First-principles data

Formula & Case & Functional & Remark & Reaction barrier referenced to the separately adsorbed reactants [eV] \\
\hline
Ru(CH₂CHCHCH₂)* + O* → Ru* + CH₂CHCHCH₂O* on Ru(0001) & - & optB88-vdW//rev-vdW-DF2 & the same calculation in rev-vdW-DF2 missed its lab check & 1.99 \\
step MoF₅* + B* → MoF₄* + BF* on Mo(110) with a preadsorbed B coverage of 23.2 nm⁻² & surface cell area 1.12 nm² & RPBE//rev-vdW-DF2 & a ligand has nearly left the adsorbed molecule; the barrier may be too high, as the path starts above the reactants' lowest state; only an estimate, as no saddle converged & 1.42 \\
the reaction RhCl(CO)2* + B* → Rh(CO)2* + BCl* on Rh(111) precovered with 23.8 B per nm² & 1.01 nm² cell & RPBE//rev-vdW-DF2 & the surface itself rearranges; an adsorbed state may be short-lived; it may split as it lands; the layer has a lower arrangement that the search missed; the barrier may be too high, as the path starts above the reactants' lowest state; the layer rearranges into a lower form than its reference & 2.21 \\
surface reaction CHCHCHCCHO(ads) + O(ads) → CCHCHCCHO(ads) + OH(ads) on Ir(111) & - & r2SCAN+rVV10//rev-vdW-DF2 & the same calculation in rev-vdW-DF2 missed its lab check & 1.54 \\
the reaction H2* + Cl* → HCl* + H* on Si-terminated NiSi2(111) & - & optB88-vdW//rev-vdW-DF2 & the same calculation in rev-vdW-DF2 missed its lab check & 1.28 \\
the reaction H2O* + Cl* → HCl* + OH* on Cu(111) & - & r2SCAN+rVV10//rev-vdW-DF2 & the same calculation in rev-vdW-DF2 missed its lab check & 1.23 \\
reaction of adsorbed Nb(CH₃) with adsorbed H to give adsorbed Nb and adsorbed CH₄ on the Si-terminated (101̄2) surface of NbSi₂ & - & optB88-vdW//rev-vdW-DF2 & the same calculation in rev-vdW-DF2 missed its lab check; the surface itself rearranges; the saddle is only one stage's, and another may be higher; DFT didn't follow the whole path & 0.83 \\
surface reaction between CH₃CH₂OH* and N(CH₃)₂* giving HN(CH₃)₂* and CH₃CH₂O* on tungsten (110) & - & r2SCAN+rVV10//rev-vdW-DF2 & the same calculation in rev-vdW-DF2 missed its lab check & 0.51 \\
step Si₂H₆* + I* → SiH₃SiH₂* + HI* on the Si-terminated (112) facet of the tetragonal phase of MoSi₂ & - & optB88-vdW//rev-vdW-DF2 & the same calculation in rev-vdW-DF2 missed its lab check & 1.16 \\
Langmuir–Hinshelwood step CuI(ad) + Al(N(CH₃)₂)3(ad) → Cu(ad) + Al(N(CH₃)₂)3I(ad) on Al-terminated θ-CuAl₂(001) & - & r2SCAN+rVV10//rev-vdW-DF2 & the same calculation in rev-vdW-DF2 missed its lab check; the saddle is only one stage's, and another may be higher; DFT didn't follow the whole path & 1.52 \\
the reaction Ni(CH2CHCH2)(Cp)* + H* → Ni(CH2CHCH2)* + CpH* on Al/Ni-terminated NiAl(110) & - & r2SCAN+rVV10//rev-vdW-DF2 & the same calculation in rev-vdW-DF2 missed its lab check; the path may rise further; only an estimate, as no saddle converged & 1.92 \\
reaction NiCl2* + SiH3* → NiCl* + SiH3Cl* on Ni-terminated δ-Ni2Si(100) (axes b < a < c) & - & RPBE//rev-vdW-DF2 & further bonds break past the saddle & 0.96 \\